LDA run on In2SbBi (space group P21/m) (remark: doubtful) finished: mean density of states in a window of roughly ±0.2 eV centred on E_F = 0.268 states/eV per atom
r2SCAN run on HfZrMo4 (space group F-43m) (remark: doubtful: it includes the strain energy of another functional's geometry) finished: formation energy per atom = -0.16 eV/atom